Crystal	Space group	Functional	Remark	Onset of direct absorption at 1 per μm [eV]	Calculated onset above band gap [eV]	Onset of direct absorption at 10 per μm [eV]	Direct absorption at 589 nm [per μm]	Efficiency of an ideal solar cell 0.5 μm thick by direct absorption [%]
SrCo2P2O8	P-1, #2	r2SCAN+U shifted to the HSE06 gap	-	5.14	0.32	6.47	0.00	0.0
KSF5	Cc	r2SCAN shifted to the HSE06 gap	-	7.32	0.08	7.33	0.00	0.0
ZrCaTeO6	P312, #149	r2SCAN shifted to the HSE06 gap	-	5.03	0.47	5.66	0.00	0.0
HgTl2F4	Cmmm, #65	r2SCAN shifted to the HSE06 gap	-	3.74	0.84	4.21	0.00	0.3
AcH2At	P-3m1, #164	r2SCAN+rVV10 shifted to the HSE06 gap	-	3.74	0.56	4.03	0.00	0.4
LiSr2AlC4N8	C2/c, #15	r2SCAN shifted to the HSE06 gap	-	5.61	0.78	6.03	0.00	0.0
Zr2SrBa2O7	I4/mmm, #139	r2SCAN shifted to the HSE06 gap	-	5.25	0.47	5.73	0.00	0.0
CdMgS2	I-42d, #122	r2SCAN shifted to the HSE06 gap	-	3.26	0.04	4.22	0.00	2.4
NdLiP4N8	Pnma, #62	r2SCAN shifted to the HSE06 gap	4f levels left out	5.11	0.30	5.70	0.00	0.0
C9H10N2O4	P-1, #2	r2SCAN+rVV10 shifted to the HSE06 gap	-	2.99	0.00	3.01	0.00	3.5
CsPH2	Imm2, #44	r2SCAN+rVV10 shifted to the HSE06 gap	-	2.96	0.21	4.19	0.00	4.5
Al4CaBaO8	Imm2, #44	r2SCAN shifted to the HSE06 gap	-	6.89	0.54	7.47	0.00	0.0
C17H13F3O2S	P-1, #2	r2SCAN+rVV10 shifted to the HSE06 gap	-	3.58	0.08	3.64	0.00	1.0
GdLi3At6	C2, #5	r2SCAN+rVV10 shifted to the HSE06 gap	-	3.52	0.23	4.36	0.00	1.1
InY3S6	Cmc2_1, #36	r2SCAN shifted to the HSE06 gap	-	3.34	0.31	3.86	0.00	2.0
In2SiClF5	I4mm, #107	r2SCAN shifted to the HSE06 gap	-	4.27	0.42	4.43	0.00	0.0